Computed values

Compound & Space group & System & Method & Maximum eigenvalue of the atom's 3×3 on-site Hessian block (all other atoms frozen) [eV/Å²] & on-site force constant along the intermediate principal axis (all other atoms fixed) [eV/Å²] & Smallest eigenvalue of the on-site force-constant matrix with all other atoms held fixed [eV/Å²] \\
\hline
α-Al$_{2}$O$_{3}$ & R$\bar{3}$c & complex of C on the Al site and C on the Al site, charge +4, Ci symmetry, atom: the other of the defect's two C, with 3 O as neighbours & r²SCAN & 74.5 & 58.9 & 24.1 \\
monoclinic ZrO$_{2}$ & P2$_{1}$/c & complex of Si on the Zr site and an O interstitial, charge +1, at a 3-fold site of O, C1 symmetry, atom: the defect's Si, with 6 O as neighbours & r²SCAN & 33.2 & 20.7 & 18.4 \\